Calculated properties

IGZO (space group R3m, #160), Ta dopant on a Zn site, μ_i = μ_i(pure element) for every species by r²SCAN with HSE06 band edges (remark: an unsure finite-size correction; not checked against measurements) => ΔH_f (E_F = E_VBM + E_g/2) -5.76 eV, lowest-formation-energy charge state at midgap 3 e